Computed values

DFT-r2SCAN gives neutral oxygen at an interstitial site (O_i) in monoclinic Hf3Pd4Ge2Si2 (space group C2/m) (relative to the pure elements, supercell of 33 atoms) (remark: doubtful) a formation energy E_f of -2.24 eV.
vdW-DF3-opt2 predicts that a neutral scandium vacancy (V_Sc) (12-fold site) in hexagonal Sc8Se (space group P-62m) (27-atom supercell, Se-rich conditions) (remark: doubtful: it includes the strain energy of another functional's geometry) has a formation energy E_f of 1.56 eV.